Ag5BiSe5 (C2/m) / r2SCAN / Fermi-level DOS projected onto Ag 4d orbitals (per eV per Ag atom): 0.17 / Fermi-level DOS projected onto Bi 6s orbitals (per eV per Bi atom): 0.076 / Fermi-level DOS projected onto Bi 6p orbitals (per eV per Bi atom): 0.081 / Fermi-level DOS projected onto Se 4p orbitals (per eV per Se atom): 0.56